Simulation summary

compound	case	method	remark	result
amorphous SiO2 surface with 4.1 OH groups per nm²	band of the symmetric Si-Cl stretch of Cl bonded to Si (mixed with the motion of the slab's own bonds; skeletal bend at Si bonded to three Cl and O; one mode per cell) at the reacting site after the step O-H* + SiCl4 → O-SiCl3* + HCl, in-plane cell area of 1.5 nm²	r2SCAN+rVV10	one small patch, and a learned potential made the glass; the product may have lower forms	mean internuclear distance r of the bonds taking part in the stretch 2.029 Å; longitudinal Cartesian force constant between the bonded atoms 15.6 eV/Å²
hydroxylated α-Al2O3(0001), with 15.3 bridging OH per nm²	band of the O-H stretch of OH bonded to two Al (the higher in wavenumber of 2 such; 3 modes per cell) at the reacting site before the step O-H* + SiMe3Cl → O-SiMe3* + HCl, 1.4 nm² cell	GGA-PBEsol	-	mean internuclear distance r of the bonds taking part in the stretch 0.968 Å
bare (0001) surface of β-Si3N4	band of the antisymmetric C-H stretch of CH3 bonded to C (6 modes per cell) at the reacting site after the step Hf(NEtMe)4 → Hf(NEtMe)3* + NEtMe*, in-plane cell area of 1.5 nm²	r2SCAN+rVV10	the product may have lower forms	mean internuclear distance r of the bonds taking part in the stretch 1.093 Å; longitudinal Cartesian force constant between the bonded atoms 29.9 eV/Å²
Si(001)-2×1 surface without adsorbates	band of the Ge-Si stretch of SiH bonded to two Cl and Ge (mixed with the skeletal bend at SiH bonded to two Cl and Ge; one mode per cell) at the reacting site after the step SiH2Cl2(g) → SiHCl2* + H* (at the two atoms of one dimer (bare Ge and bare Ge)), in-plane cell area of 2.4 nm²	r2SCAN+rVV10	the product may have lower forms	mean internuclear distance r of the bonds taking part in the stretch 2.357 Å; longitudinal Cartesian force constant between the bonded atoms 9.3 eV/Å²; contribution of the assigned motion to the band 64 %